DFT results

DFT-HSE06 run on (100)-oriented BaGa3Al surface in #107, 6.8 Å thick layer finished: calculated band gap = 0.0 eV
DFT-HSE06 run on Sr2Mn3As2O2 in #139 finished: calculated band gap = 0.0 eV
DFT-r2SCAN run on Ru2ZnO6 in #136 finished: calculated band gap = 0.0 eV
HISS run on La3Pd in Pnma finished: calculated band gap = 0.0 eV
DFT-HSE06 run on (010)-oriented Ni2Zr3Ge4 surface in #12, 8.0 Å thick layer finished: calculated band gap = 0.0 eV
DFT-HSE06 run on SrPtZn, (10-10)-cut slab, ca. 12 Å thick, in the ordered crystal's own setting finished: calculated band gap = 0.0 eV
PBEsol+DMFT run on (11-20)-oriented Co4Pt2Cu surface in #166, 5.2 Å thick layer finished: calculated band gap = 0.0 eV
vdW-DF-C09 run on (11-20)-oriented Ir2RhCo3 surface in #156, 3.9 Å thick layer finished: calculated band gap = 0.0 eV
rev-vdW-DF2 run on (110)-oriented RhPt surface in #141, 6.8 Å thick layer finished: calculated band gap = 0.0 eV
r2SCAN+D3(BJ)-ATM run on vacancy-ordered double perovskite Rb2PdBr6 in #225 finished: calculated band gap = 0.6 eV
HSE03 run on ScZrIr2 in #123 finished: calculated band gap = 0.0 eV
HISS run on LiLuSe2 in #166 finished: calculated band gap = 2.9 eV
DFT-r2SCAN run on TiCu3Ni2 in #160 finished: calculated band gap = 0.0 eV
DFT (LDA) run on (101)-oriented Y2NiAl4Si2 surface in #139, 8.0 Å thick layer finished: calculated band gap = 0.0 eV
HISS run on Y2CuO4 in #64 finished: calculated band gap = 0.0 eV
DFT-PBEsol run on (010)-oriented VMoO5 surface in #8, 9.3 Å thick layer finished: calculated band gap = 0.0 eV [experiment: bulk VMoO5 (P4/n): optical gap 0.9 eV (direct allowed plot, lower of two edges, photoacoustic spectroscopy)]
DFT-HSE06 run on (11-20)-oriented Mg2BiN surface in #166, 6.6 Å thick layer finished: calculated band gap = 0.4 eV
DFT-HSE06 run on (001)-oriented Hf2PtAu surface in #11, 12.6 Å thick layer finished: calculated band gap = 0.0 eV
r2SCANh run on LuInTeSe in Cm finished: calculated band gap = 1.3 eV
HSE03 run on (11-20)-oriented NaCrSe2 surface in #160, 9.3 Å thick layer finished: calculated band gap = 0.6 eV
DFT-HSE06 run on (110)-oriented Sr2CaBN3 surface in #123, 7.8 Å thick layer finished: calculated band gap = 1.8 eV
rev-vdW-DF2 run on BaSiSe3 in #12 finished: calculated band gap = 2.2 eV
r2SCAN+D4 run on Sb2SSeTe in Cm, sheet, 2 layers finished: calculated band gap = 0.4 eV
DFT-PBEsol run on (100)-oriented EuHfS3 surface in #62, 14.1 Å thick layer finished: calculated band gap = 0.0 eV
HSE06+D3 run on Zr2TiPtS8 in #10 finished: calculated band gap = 1.3 eV
DFT-HSE06 run on (10-11)-oriented HfV6Sn6 surface in #191, 4.1 Å thick layer finished: calculated band gap = 0.0 eV
r2SCAN+D3(BJ)-ATM run on (10-10)-oriented CsVI3 surface in #194, 13.8 Å thick layer (remark: not the ground state) finished: calculated band gap = 1.6 eV
DFT-HSE06 run on (110)-oriented LuAg4 surface in #87, 9.4 Å thick layer finished: calculated band gap = 0.0 eV
DFT-r2SCAN run on (010)-oriented Fe2Zr3Si4 surface in #12, 7.8 Å thick layer finished: calculated band gap = 0.0 eV
DFT-HSE06 run on LaScAgGa, (110)-cut slab, approx. thickness 13 Å, In instead of the outermost Ga finished: calculated band gap = 0.0 eV
vdW-DF2 run on (0001)-oriented Ag2Cu5 surface in #166, 14.8 Å thick layer finished: calculated band gap = 0.0 eV
DFT-HSE06 run on BaMgS2O8 in R-3 finished: calculated band gap = 8.2 eV